First-principles data

bond scission of adsorbed CHCHO that gives C2H2* and O* on molybdenum (110)
functional: rev-vdW-DF2
carbon-oxygen distance in the activated complex (bond being broken): 1.64 Å
imaginary frequency of the transition state (magnitude, rigid slab): 333 cm^-1
q_Bader(ads) at the TS: -1.64 e
ZPE(TS) − ZPE(reactant state): -0.08 eV

splitting of chemisorbed HCO into adsorbed CH and an oxygen adatom on Si-terminated WSi2(112) with the tetragonal structure
functional: rev-vdW-DF2
carbon-oxygen distance in the activated complex (bond being broken): 2.07 Å
imaginary frequency of the transition state (magnitude, rigid slab): 304 cm^-1
q_Bader(ads) at the TS: -2.26 e
ZPE(TS) − ZPE(reactant state): -0.06 eV

the reaction CH3C(O)CHCCH* → CH3CCHCCH* + O* on Al/Ir-terminated IrAl(110)
functional: rev-vdW-DF2
carbon-oxygen distance in the activated complex (bond being broken): 1.89 Å
imaginary frequency of the transition state (magnitude, rigid slab): 397 cm^-1
q_Bader(ads) at the TS: -2.16 e
ZPE(TS) − ZPE(reactant state): -0.08 eV

cleavage of oxygen from surface-bound HCO, with CH and O both staying adsorbed, on Mo3Si(110) terminated by silicon
functional: rev-vdW-DF2
carbon-oxygen distance in the activated complex (bond being broken): 1.79 Å
imaginary frequency of the transition state (magnitude, rigid slab): 511 cm^-1
q_Bader(ads) at the TS: -1.80 e
ZPE(TS) − ZPE(reactant state): -0.04 eV